Simulation summary

HSE06-D3(BJ)//r2SCAN+rVV10 run on otherwise H-covered Al0.25Ga0.75N(0001), reaction NH3(g) + CH3* → NH2* + CH4(g) (exchange with a surface group; the molecule's H atom bonds to the surface group's C atom, and the rest of the molecule stays on the surface) at a surface Ga atom, H on three top atoms in four, a neighbouring Ga bears H, 1.04 nm² cell (remark: not checked against measurements; one random arrangement of the alloy) finished: activation energy from the adsorbed state = 1.63 eV, transition state energy with respect to the isolated reactants = -0.44 eV, activation energy of the reverse reaction starting from the adsorbed products = 0.21 eV
r2SCAN+rVV10 run on Hf₀.₅Zr₀.₅O₂ with the monoclinic P21/c structure, La acceptors on 12.5% of the cation sublattice, O-site vacancies (3.12%) providing charge compensation, Hf₁₄Zr₁₄La₄O₆₂ SQS supercell, one configuration, matched to the polar phase's (001) plane at 0% biaxial strain, own lowest-energy orientation finished: effective coordination number (ECN) of La = 6.6, mean bond length around La = 2.394 angstrom, effective coordination number (ECN) of Hf = 6.4, mean bond length around Hf = 2.120 angstrom, effective coordination number (ECN) of Zr = 6.5, mean bond length around Zr = 2.137 angstrom
r2SCAN+rVV10 run on TaCl₅ on beta-Si₃N₄ (0001) having 6.0 OH/nm² plus 6.0 NH/nm², adsorbed without dissociation, 0.67/nm² (remark: the surface is metastable, as it has a lower form; a bond of the surface opens) finished: shortest Ta(adsorbate)-O(surface) bond length = 2.00 angstrom, minimum H-bond length, surface O-H···Cl (H···acceptor distance) = 2.06 angstrom, maximum adsorption-induced Ta–Cl bond length change = 0.230 angstrom
HSE06-D3(BJ)//r2SCAN+rVV10 run on α-cristobalite SiO2(101) with 4.9 single silanols per nm², etch step (*NH)(*O)2SiF + HF(g) + NH3(g) → (*NH)(*O)SiF2 + *OH + NH3(g) (HF breaking the Si-O back bond, with NH3 as the proton's relay; NH in place of one of the site's O neighbours), 1.63 nm² cell (remark: not checked against measurements; a lower adsorbed state, with the proton already passed, may exist) finished: total adsorption energy of the two co-adsorbed reactants (negative for exothermic adsorption) = -1.42 eV
PBE0-D3(BJ) run on gas-phase reaction Ca(iPr-amd)2 + H2O → Ca(OH)(iPr-amd) + HiPr-amd, iPr-amd: N,N'-diisopropylacetamidinato finished: magnitude of the imaginary vibrational frequency at the first-order saddle point = 684 cm-1, RTS(O-H) for bond breaking = 1.170 angstrom, RTS(Ca-N) for bond breaking = 2.665 angstrom, forming N-H bond length in the transition state = 1.332 angstrom, forming Ca-O bond length in the transition state = 2.260 angstrom
HSE run on polar orthorhombic (Pca21) HfO2 with Sn on 3.12% of the cation sites, stress-free, one quasi-random Hf31SnO64 cell (remark: not checked against measurements) finished: bulk modulus (Voigt–Reuss–Hill average) = 209 GPa, shear modulus (Voigt–Reuss–Hill average) = 116 GPa
ωB97M-V//ωB97X-D3(BJ) run on electron-attachment-induced fragmentation of vapor-phase CoF₂(OH) into CoF(OH)⁻ and neutral F (remark: not checked against measurements) finished: thermochemical reaction threshold ΔE(0 K) = 1.43 eV
r2SCAN with HSE06 band edges run on diamond-cubic Ge, substitutional yttrium (YGe), at the chemical-potential limit giving the lowest formation energy, Δμ(Y) = -2.07 eV, Δμ(Ge) = 0 eV (elemental references) (remark: an unsure finite-size correction; not checked against measurements) finished: E_form at the VBM (q = -1) = 3.66 eV, E_form at the VBM (q = -2) = 4.79 eV, midgap formation energy = 3.28 eV
optB88-vdW//rev-vdW-DF2 run on the reaction SiHN(C(CH3)(NCH3))(CH3)* → SiN(C(CH3)(NCH3))(CH3)* + H* on Co(0001) (remark: the same calculation in rev-vdW-DF2 missed its lab check) finished: Ea from the adsorbed reactant = 0.45 eV
transition-state theory on r2SCAN+rVV10 run on bare (0001) face of ruthenium, reaction Ru(dmpd)2 → C14H21Ru* + H* (by C-H scission; Ru(dmpd)2 = bis(2,4-dimethylpentadienyl)ruthenium) at a full inhibitor layer of acetic acid (bound by AcOH → C2H3O2* + ½ H2; 7.6 per nm²), in-plane cell area 1.57 nm², pressure of the gas 10 Pa (remark: not checked against measurements; from a constrained structure, not a true saddle; the inhibitors move aside, over an unknown barrier; with estimated vibrations) finished: Arrhenius activation energy of the surface reaction starting from the adsorbed state at 250 °C = 4.19 eV, log₁₀ of the Arrhenius prefactor for the surface reaction starting from the adsorbed state, in s⁻¹, at 250 °C = 12.3, log10 of the forward rate constant from the adsorbed state (s⁻¹) at 250 °C = -28.0, log10 of the reaction probability per impingement at T = 250 °C = -42.9
r2SCAN+rVV10 run on perovskite cell of 4 SrTiO₃ units with co-substitution of 1 Sr by La and 1 Ti by Al, (111) film strained to lattice-match SrRuO₃, minimum-energy configuration among those sampled, P1 space group (remark: not checked against measurements; for one orientation of the dopants) finished: mean bond distance around Al = 1.930 angstrom, shortest Al bond length = 1.917 angstrom, ECN of Al = 6, maximum Al displacement from the ideal position = 0.01 angstrom, maximum O displacement from the ideal position = 0.32 angstrom
r²SCAN run on wurtzite GaN (P63mc), Mn on Ga's site next to interstitial H, charge +1, Cs symmetry, local vibrational mode: the 3rd highest of 4 (remark: may lie within the host's longitudinal optical band) finished: harmonic frequency ω = 766 cm-1
RPBE run on substitutional P on Ru sites at the Σ3 (112)[1-10] STGB in CsCl-structured RuAl, GB solute coverage = 1.15 atoms nm⁻² (remark: not checked against measurements) finished: minimum E_seg with respect to an equivalent bulk RuAl site (negative if bound) = -1.00 eV
rev-vdW-DF2//r2SCAN+rVV10 run on bare (110) face of molybdenum, 3-hexyne adsorbed, cell footprint 1.12 nm² (remark: this method missed its lab check on desorption) finished: adsorption energy of the intact molecule, negative when bound = -4.14 eV
HSE06 on r2SCAN geometries run on amorphous In-Ga oxide (In:Ga = 1:1), O atom (bonded to 2 In and 1 Ga; 2.92 Å from the defect) at an O vacancy holding one H (charge -1; as H on metal; the missing O was bonded to 3 In; nearest metals In at 1.7 Å, In at 1.9 Å, In at 2.4 Å, Ga at 3.4 Å and In at 3.4 Å) (remark: such values missed their lab check; a learned potential made the glass; metals trap two of the electrons, and in HSE06 such forms are almost never as stable as charge +1; the sign means little, as η is near 1) finished: ¹⁷O quadrupolar coupling constant C_Q = -5.41 MHz
ωB97M-V//ωB97X-D3(BJ) run on homogeneous gas-phase silylation step MoO₂Cl₂ + SiH₂Cl₂ → MoO₂(SiHCl₂)Cl + HCl (remark: not checked against measurements; a species has a lower, rearranged form) finished: enthalpy change of the reaction at 298 K = 110.7 kJ mol⁻¹, free enthalpy of reaction ΔrG at 100 °C and 1 bar = 115.2 kJ mol⁻¹, free enthalpy of reaction ΔrG at 200 °C and 1 bar = 117.3 kJ mol⁻¹, free enthalpy of reaction ΔrG at 300 °C and 1 bar = 119.4 kJ mol⁻¹, free enthalpy of reaction ΔrG at 400 °C and 1 bar = 121.6 kJ mol⁻¹